Simulation summary

compound; symmetry; system; theory; remark; result
tantalum monocarbide; Fm-3m; free-standing (100) slab, 0.22 nm thick,, 1 monolayer; r2SCAN; "this method missed its lab check on elements' work functions; magnetic here, unlike the bulk, perhaps spuriously"; work function 4.80 eV
amorphous oxide with a metal composition of In:Ga:Zn = 3:1:1; -; "O atom (bonded to 2 Ga and 1 Zn; 3.56 Å from the defect) at interstitial H (charge -1; as H on metal; nearest metals In at 1.8 Å, In at 1.9 Å, In at 3.1 Å, In at 3.3 Å and Ga at 3.4 Å)"; r2SCAN; "such values missed their lab check; a learned potential made the glass; usually not the lowest form at this charge"; "quadrupole coupling C_Q of ¹⁷O 6.13 MHz; field-gradient asymmetry η 0.46"
monoclinic ZrO2; P21/c; Ge on Zr's site next to Nb on Zr's site, charge 0, spin 1/2, about C1 symmetry, nucleus: O with 1 Ge at 1.84 Å and 2 Zr at 2.07 to 2.17 Å, 1.84 Å from the atom with the most spin; DD-PBE0 on HSE06 geometries; this charge is never the stable one; "isotropic ¹⁷O hyperfine coupling a -51.2 MHz; axial ¹⁷O hyperfine coupling b (A∥ = a + 2b) -13.8 MHz; quadrupole coupling eQVzz/h of ¹⁷O -3.90 MHz; net spin on the atom (in its Voronoi cell) 0.081 electrons"
scandium mononitride; Fm-3m; cleavage fracture on (110) planes, cleaved between atomic layers 1.59 Å apart, each surface terminated by both Sc and N; PBEsol on rescaled r2SCAN geometries; not checked against measurements; "relaxed work of separation (both faces together, in the 1×1 cell) 5.80 J/m²; rigid work of separation (both faces together, unrelaxed) 6.46 J/m²; peak traction (in rigid separation, estimated at r2SCAN's peak opening) 41.3 GPa"
bare tetragonal SrTiO3(001), TiO2-ended; -; ordered monolayer of the carboxylic acid C7H6O2 (R-COOH → RCOO* + H*, R = phenyl, H* on a surface anion), molecular coverage 4.95 nm⁻², 3 per periodic cell; rev-vdW-DF2; this kind of calculation missed its lab check; monolayer thickness (from the uncoated surface's top atom to the molecules', not counting H) 6.8 Å
gas-phase protonolysis TS for Ta(CH3O)2(CH3)Cl2 + CH3OH → Ta(CH3O)3Cl2 + CH4; -; via the spin-singlet route; ωB97X-D3(BJ); -; "Ta-C distance (breaking bond) 2.39 Å; Ta-C Mayer bond order (breaking bond) 0.65; H-O distance (breaking bond) 1.20 Å; H-O Mayer bond order (breaking bond) 0.45; Ta-O distance (forming bond) 2.12 Å; Ta-O Mayer bond order (forming bond) 0.55"
thermal ALD of Co on Co(0001) from Co(Me-amd)2, then B2H6; -; doses: 10 Pa for 2 s then 100 Pa for 10 s, with 5 s purges, Me-amd: N,N'-dimethylacetamidinate; a mean-field microkinetic model on rev-vdW-DF2 (worse than guessing on published processes); "this model missed its lab check; the model has no sink for the precursor's carbon, so any that stays limits growth; saturation is unsure, as dense layers rebuild the surface; no growth of Co, with solid BN favoured; that may be false, as this functional puts deposition too far uphill"; net Co growth per cycle (100 °C) 0.00 atoms/nm²
the reaction CH2CCHC(CH2)O* → CH2C(O)CHCCH* + H* on Al/Ru-terminated RuAl(110); -; -; r2SCAN+rVV10//rev-vdW-DF2; "not checked against measurements; the slab's lower magnetic state isn't used"; reaction energy (each species adsorbed separately) -0.51 eV